First-principles data

We ran r2SCAN on LaScRh (P4/nmm) and found that its average Bader charge of La is 1.01 e, its average Bader charge of Sc is 1.39 e and its average Bader charge of Rh is -2.41 e.

When monoclinic Nb2WSe2S4 (Cm, no. 8) is calculated with r2SCAN+rVV10, the average Bader charge of Nb is 1.73 e, the average Bader charge of W is 1.19 e, the average Bader charge of Se is -0.56 e and the average Bader charge of S is -0.88 e.

When monoclinic NaC2N3 (P21/c, no. 14) is calculated with r2SCAN, the average Bader charge of Na is 0.89 e, the average Bader charge of C is 1.67 e and the average Bader charge of N is -1.41 e.

We ran r2SCAN+rVV10 on triclinic C12H12ClN3O5 (P-1, no. 2) and found that its average Bader charge of C is 0.37 e, its average Bader charge of H is 0.12 e, its average Bader charge of O is -0.91 e, its average Bader charge of N is -0.37 e and its average Bader charge of Cl is -0.29 e.